According to DFT (PBE), a (10-10) thin film of nickel telluride (NiTe2) (about 10 Å thick, with Cl for the outermost Te) has a calculated band-gap energy of 0.0 eV.
According to SevenNet-0 (machine-learned potential), the V_O^{0} defect (next to 1 Nb and 1 Zr) in barium zirconium niobium oxide (Ba2ZrNbO6) (space group P4/mmm) (30-atom cell, from the pure elements) has an energy of formation of 6.3 eV.
According to DFT (PBEsol), titanium gallium aluminum carbide (Ti4GaAlC2) (space group P-6m2) has an a of 3.044 Å and a c lattice constant of 13.47 Å.
According to DFT (PBE), calcium scandium ruthenium oxide (Ca2ScRuO6) (space group R-3) has a maximum spin magnetic moment on a single atom of 1.954 Bohr magnetons.
At the DFT-LDA level, a 2D slab of tungsten molybdenum oxide (WMoO6) (space group Pm) (1 layer) (remark: doubtful: it includes the strain energy of another functional's geometry) shows an E_f of -2.3 eV per atom.
According to DFT (PBE), the V_N^{0} defect (next to 2 In and 4 Sc) in scandium indium nitride (Sc4InN5) (space group C2/m) (30-atom cell, from the pure elements) has an energy of formation of 2.1 eV.
According to DFT (PBE), a 2D slab of Ga6TeSe2S3 has a calculated band-gap energy of 1.8 eV.
According to DFT (PBEsol), a neutral Fe vacancy in collapsed tetragonal CaFe2As2 (space group I4/mmm) (25-atom cell) has a mean density of states in a window of roughly ±0.4 eV centred on E_F of 0.691 states/eV per atom.